Calculated properties

Crystal  Symmetry  System  Method  Remark  Result
hexagonal Ru  #194  zinc on a ruthenium site at a coherent twin boundary (CTB) on (10-12)  RPBE on r²SCAN geometries  not checked against measurements; the reference site may not be converged  segregation energy (on the tighter site in the fault plane, negative if bound) -0.376 eV
Ca2Pd3Sb4  I4/mmm  r2SCAN structure  r²SCAN  -  product ρλ of resistivity and mean free path (constant mean free path, along a) 14.4 ×10⁻¹⁶ Ω m²; product ρλ of resistivity and mean free path (constant mean free path, along c) 90.7 ×10⁻¹⁶ Ω m²; product ρλ of resistivity and mean free path (constant mean free path, from the conductivity's mean over directions) 20.0 ×10⁻¹⁶ Ω m²
amorphous SiO2 with 4.1 OH per nm²  -  reaction O-[C3H9Si]* + Si2Cl6 → O-Si(SiCl3)Cl2* + [C3H9Si]Cl at a full inhibitor layer of (dimethylamino)trimethylsilane (bound by SiMe3(NMe2) + H* → SiC3H9* + C2H7N; 2.8 per nm²), less one molecule per cell,, 1.45 nm² cell  ωB97M-V//r²SCAN+rVV10  not checked against measurements; one patch of a glass that a learned potential made; the slab has a lower form  reaction energy (from the separated reactants to the adsorbed products) 0.00 eV; reaction energy (from the separated reactants to the separated products) 0.09 eV
reaction Ti(CH3)CpCl2* → TiCpCl2* + CH3* on Al-terminated Al3Ti(110)  -  -  RPBE//rev-vdW-DF2  the barrier may be far too high, as the path may not begin at the reactant's lowest pose; only an estimate, as no saddle converged  activation barrier from the adsorbed reactant 0.37 eV
Al substituting for Co at the coincidence interface of Si-terminated CoSi2(111) with Ru(0001)  -  one solute atom per 0.86 nm², with Ru strained 2% and 2% to fit a 7:13 surface-cell match at 5.2° rotation  RPBE  the same calculation in r2SCAN missed its lab check; an idealized interface, with no sites tried inside the Ru; the conductor would break within itself first  Rice-Wang change in the work of separation per solute atom (negative if embrittling) (solute on the CoSi2 fracture surface) 0.25 eV
isolated He⁰–Hf⁰ atom pair  -  lowest state found, E(AB) − E(A) − E(B)  scalar-relativistic ωB97M-V  not checked against measurements; lacks spin-orbit coupling, which matters here  interaction energy (2 Å apart) 0.499 eV; interaction energy (2.2 Å apart) 0.359 eV; interaction energy (2.4 Å apart) 0.272 eV; interaction energy (2.6 Å apart) 0.206 eV; interaction energy (2.8 Å apart) 0.155 eV; interaction energy (3 Å apart) 0.097 eV
gaseous AlH2(nBu)  -  name: butyldihydridoaluminium  ωB97M-V//ωB97X-D3(BJ)  -  change in the cation's energy on relaxing from the neutral's geometry -0.92 eV
Gd-substituted polar orthorhombic ZrO2 with Gd on 6.25% of cation sites and 1.56% of the O sites vacant to compensate it  -  unstressed, a single quasi-random Zr30Gd2O63 supercell, uniform P reversal in which polar and spacer layers trade places  r²SCAN+rVV10  -  mean travel of the anions relative to the cations 0.524 Å; effective charge of an anion over its travel -1.98 e
isolated Ne⁰–K⁰ atom pair  -  lowest electronic state found, interaction energy divided by the bare nuclear Coulomb repulsion  scalar-relativistic r²SCAN  not checked against measurements  screening function (0.9 Å apart) 0.0230; screening function (1 Å apart) 0.0179; screening function (1.1 Å apart) 0.0141; screening function (1.2 Å apart) 0.0110; screening function (1.3 Å apart) 0.00841; screening function (1.4 Å apart) 0.00623
the reaction HCOOH* → HCO* + OH* on Mo(110) precovered with 5.3 Cl per nm²  -  1.12 nm² cell  harmonic transition-state theory on optB88-vdW//rev-vdW-DF2  the same calculation in rev-vdW-DF2 missed its lab check on clean surfaces' barriers; the layer rearranges into a higher form than its reference, and a lower one may exist; any barrier to entering the layer is left out  log10 of the reaction probability per collision from the gas (300 °C, if the layer doesn't block it) 0.0
Li2IrGa  F-43m  r2SCAN structure  r²SCAN+SOC  -  product ρλ of resistivity and mean free path (constant mean free path) 10.5 ×10⁻¹⁶ Ω m²
Pca2_1 Hf0.5Zr0.5O2 (110) slab in vacuum (8 cation layers)  -  polar axis along c, alternating Hf and Zr planes, 1 HF adsorbed per 37 Å² surface cell on each side  one-shot HSE06 on r²SCAN+rVV10 orbitals and geometries  not checked against measurements; sensitive to the arrangement of H; the k-mesh can miss a band edge  electron affinity (from the bulk band edge, mean of both faces) 2.52 eV
wurtzite ZnO alloyed with Mg at 66.7% of the cation sites  -  (0001) film, 0% biaxial strain, one Mg32Zn16O48 SQS  r²SCAN+rVV10  this method missed its lab check  optical permittivity perpendicular to c 3.18; optical permittivity along c 3.25
Si(110) surface with each topmost Si atom bonded to one H atom  -  etch step (*Si)SiF3 + HF(g) + HF(g) → *SiH + HF(g) + SiF4(g) (HF breaking the last Si-Si back bond, with a second HF as the proton's relay; once the site has reacted with 2 HF), 1.25 nm² surface cell  r²SCAN+rVV10  may include the relief of strain in an etched pit  length of the new Si-H bond in the product 1.49 Å
the gas-phase reaction SiH3Cl → SiH2Cl + H  -  -  PBE0-D3(BJ)  -  bond dissociation enthalpy at 298 K 363.7 kJ/mol; reaction entropy at 298 K and 1 bar 126 J/(mol K)
monoclinic HfO2  -  Mo_{i} center, spin magnetic moments of 1 and 0 μB in charge states -3 and -4, respectively  HISS  one charge is never the lowest (negative U); such values missed their lab check  vertical photoionization energy (electron release from charge -4) 1.24 eV
reaction W(C6H6)2(g) + 5 SiH2Cl2(g) → WSi2(s) + 3 SiCl2(g) + 6 C2H2(g) + 3 H2(g) + 4 HCl(g)  -  -  r²SCAN+rVV10//rev-vdW-DF2  this method missed its lab check, putting depositions too far uphill  electronic reaction energy 19.54 eV; reaction free energy with each gas at 1 bar (200 °C) 11.41 eV; reaction free energy with each gas at 1 bar (300 °C) 9.90 eV; reaction free energy with each gas at 1 bar (400 °C) 8.37 eV
nickel (100) surface, bare before adsorption, with 8.3 × 10¹⁴ H atoms/cm² adsorbed  -  0.96 nm² surface cell  r²SCAN+rVV10  -  number of broken back bonds in the cell 0.0
CH2NH* → CH2* + NH* on Ni-terminated δ-Ni2Si(100) (lattice parameters b < a < c)  -  -  RPBE//rev-vdW-DF2  -  activation barrier from the adsorbed reactant 1.46 eV; energy of the transition state relative to the gas-phase reactant 0.66 eV
hexagonal vanadium aluminum carbide V2AlC  #194  vacancy-mediated migration of copper, substitutional on the Al site, paired with V_Al  optB86b-vdW on r²SCAN geometries  the same calculation in r2SCAN missed its lab check; diffusion in real samples may be far faster  activation energy of diffusion with equilibrium vacancies (against bulk Al) 3.76 eV
interstitial O in amorphous InGaZnO4  -  at a site where it rests at charge 0 as a peroxide ion, with O bonded to Ga at 1.95 Å, In at 2.29 Å, and O bonded to Ga at 1.90 Å, Zn at 1.97 Å  HISS  a learned potential made the glass; not checked against measurements, and a related check on crystals missed; one site in one model  transition level below conduction band (0/-2) 1.35 eV; transition level above valence band (0/-2) 2.08 eV
the gas-phase dissociative electron attachment e⁻ + MoF5(OH) → MoF4(OH) + F⁻  -  -  r²SCAN-D4//ωB97X-D3(BJ)  not checked against measurements  thermochemical threshold energy at 0 K 0.64 eV
amorphous-phase Hf2Si2O5N2  -  reaction Hf-O + H2O → Hf-OH + H-O of one molecule with one Hf-O bond, mean from a sample of 3 typical bonds  r²SCAN on r²SCAN+rVV10 geometries  the same calculation in r2SCAN+rVV10 missed its lab check on reaction energies; a learned potential made the glass; the search is unsure in glasses with a metal; many such bonds gave no path; at some sites the attacked bond doesn't fully break  reaction energy (from the free gas and the empty glass, negative if favourable) 0.61 eV
a-InGaZnO (In:Ga:Zn = 4:2:3)  -  In atom (bonded to 5 O; 2.81 Å from the defect) at interstitial H (charge +1; as a hydroxyl; nearest metals Zn at 2.4 Å, In at 2.4 Å, In at 2.7 Å, In at 2.8 Å and In at 3.0 Å)  r²SCAN  such values missed their lab check, which had only other elements; a learned potential made the glass  quadrupole coupling C_Q of ¹¹⁵In -247 MHz; field-gradient asymmetry η 0.17
the gas-phase dissociative ionization e⁻ + PhCOOH → C7H5O2⁺ (SMILES [O]C(=O)c1ccccc1) (rearranged) + H + 2 e⁻  -  parent molecule: benzoic acid  CCSD(T)//ωB97X-D3(BJ)  -  thermochemical threshold energy at 0 K 12.10 eV
clean (0001)-oriented α-Al2O3 slab  -  etch step *OH + *OH → *O + H2O(g) (H2O forming from OH and a neighbouring OH; once the site has reacted with 2 HCl), 1.37 nm² surface cell  ωB97M-V//r²SCAN+rVV10  not checked against measurements; the initial surface may have a lower form  activation barrier 1.55 eV; reverse barrier (from the adsorbed products) 0.02 eV; overall barrier (largest rise from any state to a later one, desorption included) 2.89 eV
the reaction CHC* → C2* + H* on Si-terminated tetragonal MoSi2(112)  -  -  harmonic transition-state theory on RPBE//rev-vdW-DF2  -  log10 of the forward rate constant in s⁻¹ (200 °C) -7.5; log10 of the forward rate constant in s⁻¹ (300 °C) -3.8; log10 of the forward rate constant in s⁻¹ (400 °C) -1.2; log10 of the backward rate constant in s⁻¹ (300 °C, per site at unit coverages) 3.8
CH2CHCCH* + O* -> CHCHCCH* + OH* on Ir (211)  -  -  harmonic transition-state theory on RPBE//rev-vdW-DF2  -  log10 of the forward rate constant in s⁻¹ (200 °C, per site at unit coverages) -2.4; log10 of the forward rate constant in s⁻¹ (300 °C, per site at unit coverages) 0.3; log10 of the forward rate constant in s⁻¹ (400 °C, per site at unit coverages) 2.3; log10 of the backward rate constant in s⁻¹ (300 °C, per site at unit coverages) 2.2
the gas-phase dissociative ionization e⁻ + WCl → W + Cl⁺ + 2 e⁻  -  -  PBE0-D3(BJ)//ωB97X-D3(BJ)  not checked against measurements; a ground state's spin is unsure  thermochemical threshold energy at 0 K 17.16 eV
isolated Na⁰–Pb⁰ atom pair  -  different orbitals for different spins, lowest state found  scalar-relativistic r²SCAN  -  expectation value of S² (0.25 Å apart) 0.75; expectation value of S² (0.3 Å apart) 0.75; expectation value of S² (0.35 Å apart) 0.76; expectation value of S² (0.4 Å apart) 0.76; expectation value of S² (0.45 Å apart) 0.76; expectation value of S² (0.5 Å apart) 0.76
Ge(100)-(2×1):H with one H bonded to each Ge of every dimer  -  band of the bend of GeH bonded to three Ge (8 modes per cell) at the reacting site before the step Ge-H* + Hf(NMe2)4 → Ge-Hf(NMe2)3* + HNMe2, cell area 1.3 nm²  PBEsol  not checked against measurements  infrared intensity (per cell, field normal to the surface) 1.0 km/mol
β-Si3N4(0001) with 6.0 NH2 and 6.0 NH per nm²  -  reaction N-H* + ZrCl4 → N-ZrCl3* + HCl (first ligand exchange), 1.50 nm² cell  r²SCAN+rVV10  not checked against measurements  reaction energy (from the separated reactants to the separated products) -0.22 eV; reaction energy (from the separated reactants to the separated products, at the best site found) -0.76 eV; reaction energy (from the separated reactants to the adsorbed products, before desorption) -0.66 eV; desorption energy of the gaseous product 0.45 eV